Calculated properties

We ran r2SCAN on the neutral Sc vacancy (VSc) (7-fold site) in rhombohedral Sc4IrNi2 in R-3m, rhombohedral (28-atom cell) and found that its density of states within about 0.4 eV of the Fermi energy is 0.585 states/eV per atom.

We ran PBEsol on tetragonal TaMnIr2 in P4/mmm, tetragonal and found that its density of states within about 0.4 eV of the Fermi energy is 0.744 states/eV per atom, its spin polarisation in the vicinity of the Fermi level is -30.12 % and its maximum local spin moment is 2.053 μ_B.

When orthorhombic PtAg2Cu3 in Pmmm, orthorhombic is calculated with HSE06, the density of states within about 0.4 eV of the Fermi energy is 0.261 states/eV per atom.

When monoclinic TaIr8Al27 in Cm, monoclinic (close pair) is calculated with r²SCAN+SOC, the density of states within about 0.4 eV of the Fermi energy is 0.151 states/eV per atom.

We ran optB88-vdW on orthorhombic Ti2CoNiSi2 in Pmc21, orthorhombic (remark: doubtful: the average over energy may be far from the value at the Fermi level itself, and can even change the other way) and found that its density of states within about 0.4 eV of the Fermi energy is 0.732 states/eV per atom.

When neutral N in an interstitial position (N(i)) in tetragonal Mg14InGa in P4/mmm, tetragonal (64-atom cell) is calculated with LDA (remark: doubtful), the density of states within about 0.4 eV of the Fermi energy is 0.350 states/eV per atom.

When an Ir atom occupying a Co lattice site (IrCo) in tetragonal CoNi2Zn in I4/mmm, tetragonal (1 in 8) is calculated with r2SCAN, the density of states within about 0.4 eV of the Fermi energy is 0.773 states/eV per atom, the spin polarisation in the vicinity of the Fermi level is -57.79 %, the total magnetic moment per cell is 21.45 μ_B and the maximum local spin moment is 2.013 μ_B.

We ran LDA on hexagonal CaAl2Si2 in P63/mmc, hexagonal and found that its density of states within about 0.4 eV of the Fermi energy is 0.199 states/eV per atom.

When tetragonal Ca2MgZnN in P4/mmm, tetragonal is calculated with MGGAC, the density of states within about 0.4 eV of the Fermi energy is 0.532 states/eV per atom.

We ran HSE06 on Hg substituting for Au in YRhAuAg in Pmmm (1 in 8) (remark: doubtful) and found that its density of states within about 0.4 eV of the Fermi energy is 0.249 states/eV per atom.

We ran LDA on neutral antisite Ir on the Si sublattice (IrSi) (site 2 of 2) in tetragonal SrCaIr2Si2 in P4mm, tetragonal (24-atom cell) and found that its density of states within about 0.4 eV of the Fermi energy is 0.511 states/eV per atom.

We ran r²SCAN+rVV10 on an Au atom occupying a Ge lattice site (AuGe) in C11b molybdenum digermanide (1 in 18) and found that its density of states within about 0.4 eV of the Fermi energy is 0.355 states/eV per atom.

We ran PBEsol on trigonal Ba2IrZn6 in P-3m1, trigonal and found that its density of states within about 0.4 eV of the Fermi energy is 0.536 states/eV per atom.

We ran PBEsol on a Sn atom occupying an Al lattice site (SnAl) (site 1 of 3) in trigonal Pd13Al9 in P-3m1, trigonal (1 in 18) and found that its density of states within about 0.4 eV of the Fermi energy is 0.310 states/eV per atom.

We ran LDA on monoclinic Ge7Si4C3 in Cm, monoclinic and found that its density of states within about 0.4 eV of the Fermi energy is 0.090 states/eV per atom.

When tetragonal TiNb4C4 in I4/m, tetragonal is calculated with PBEsol, the density of states within about 0.4 eV of the Fermi energy is 0.434 states/eV per atom.

When tetragonal MgInAl in I4mm, tetragonal is calculated with PBEsol, the density of states within about 0.4 eV of the Fermi energy is 0.443 states/eV per atom.

When a Ni atom occupying a Pd lattice site (NiPd) in tetragonal ZrPdAl5 in P4/mmm, tetragonal (1 in 4) is calculated with HSE06, the density of states within about 0.4 eV of the Fermi energy is 0.310 states/eV per atom.

We ran r2SCAN on a Hf atom occupying a Sr lattice site (HfSr) (next to 8 Ag and 4 Zn) in orthorhombic Sr2Ag3Zn in Fmmm, orthorhombic (1 in 12) and found that its density of states within about 0.4 eV of the Fermi energy is 0.548 states/eV per atom.

We ran HSE06 on monoclinic WMo2Ge3Si3 in Cm, monoclinic and found that its density of states within about 0.4 eV of the Fermi energy is 0.082 states/eV per atom.

We ran HSE06 on monoclinic ZrSn3S6Te2 in Cm, monoclinic and found that its density of states within about 0.4 eV of the Fermi energy is 0.135 states/eV per atom.

We ran PBEsol on a Na atom occupying a Zr lattice site (NaZr) in AlB2-type zirconium diboride (25% Na) and found that its density of states within about 0.4 eV of the Fermi energy is 0.241 states/eV per atom.

When neutral antisite Pd on the Sn sublattice (PdSn) in trigonal LaPdSn in P31m, trigonal (27-atom cell) is calculated with r2SCAN, the density of states within about 0.4 eV of the Fermi energy is 0.459 states/eV per atom.

We ran PBEsol on the neutral C vacancy (VC) (next to 3 Ta and 3 Ti) in rhombohedral Ta3Ti2C5 in R-3m, rhombohedral (40-atom cell) and found that its density of states within about 0.4 eV of the Fermi energy is 0.289 states/eV per atom.